formula, case, theory, remark, activation barrier with respect to the separately adsorbed reactants [eV]
the reaction Ru(dmpd)2* + H* → Ru(dmpd)* + Hdmpd* on Ru(10-11), "Hdmpd: 2,4-dimethyl-1,3-pentadiene, dmpd: 2,4-dimethylpentadienyl", RPBE//rev-vdW-DF2, "the path may rise further; only an estimate, as no saddle converged", 1.17
MoO2Cl2(a) + SiH3(a) → MoO2Cl(a) + SiH3Cl(a) on a Mo(321) surface, -, optB88-vdW//rev-vdW-DF2, "the same calculation in rev-vdW-DF2 missed its lab check; only an estimate, as no saddle converged; further bonds break past the saddle", 1.69